Simulation summary

rVV10 predicts that tetragonal AlMn [P4/mmm, No. 123] (at a pressure of 5 GPa) has a net spin moment of 0.9 μB per atom.

DFT-r2SCAN gives NbRh4Al5 [P4/mmm] (on the lattice of NbNi4Al5) an average DOS within approximately ±0.2 eV of the Fermi level of 0.261 states/eV per atom.

DFT-PBEsol gives tetragonal AgNi₃Mn₂ [P4/mmm, No. 123] an E_f of 0.1 eV/atom.

DFT-PBEsol predicts that rhombohedral AgBa₂O₂F [R3̄m, No. 166] has a softest optical mode frequency at q = 0 (negative if unstable) of 43.29 cm⁻¹, an average ε_∞ of 3.753, a directionally averaged lattice thermal conductivity κ_L at 300 K of 1.087 W m-1 K-1, an in-plane (⊥ c) lattice thermal conductivity at 300 K of 0.980 W m-1 K-1, a c-axis lattice thermal conductivity at 300 K of 1.300 W m-1 K-1 and a mean κ_lat of the monoisotopic crystal at T = 300 K of 1.088 W m-1 K-1.

N12 predicts that monoclinic SrGeNb₂O₈ [C2/m, No. 12] has a softest optical mode frequency at q = 0 (negative if unstable) of 71.74 cm⁻¹.

DFT-HSE06 gives Ga7N2P2As3 [R3m] (+0.75% biaxial strain in the (0001) plane) a strain energy of 1.282 meV/atom and a ⟨σ_∥⟩ (tension positive) of 1.389 GPa.

optB86b-vdW predicts that HfZrB2 [Amm2] has an average DOS within approximately ±0.4 eV of the Fermi level of 0.604 states/eV per atom.

r²SCAN+SOC predicts that tetragonal Zn₄HfSc₃ [P4/mmm, No. 123] has an average volume per atom of 18 Å³/atom.

HISS gives trigonal MgCd₃S₃Te [P3m1, No. 156] a theoretical min. direct gap of 1.376 eV and a direction-averaged hole mass m_h (harmonic mean) of 0.351 mₑ.

PBE0-1/3 predicts that monoclinic BiSbTe₃ [P2₁/m, No. 11] (remark: doubtful: the k-mesh, or the interpolation on it, may be too coarse) has a theoretical min. direct gap of 1.740 eV.

DFT-r2SCAN predicts that rhombohedral IrSnF₆ [R3̄, No. 148] (fixed PbIrF₆ cell) has a softest optical mode frequency at q = 0 (negative if unstable) of -389.1 cm⁻¹.

DFT-HSE06 gives Ta3Mo3Sb2 [R32] an average volume per atom of 17 Å³/atom.

rMS-RPBEl predicts that Ca2BiSb2 [Immm] (-2.4% biaxial strain in the (100) plane) has an average volume per atom of 31 Å³/atom.

DFT-HSE06 gives Rb2HgSiSe4 [I-42m] an average volume per atom of 30 Å³/atom.

MS2 predicts that rhombohedral NbTiC₂ [R3̄m, No. 166] has an average DOS within approximately ±0.2 eV of the Fermi level of 0.306 states/eV per atom and an avg. Fermi velocity v_F of 6.448 10⁵ m/s.

DFT-r2SCAN gives WMo3 [Immm] (on the lattice of TiMo3) a softest optical mode frequency at q = 0 (negative if unstable) of 135.2 cm⁻¹, an electron-phonon coupling constant λ of 0.366 and an electron MFP at 300 K of 14.49 nm.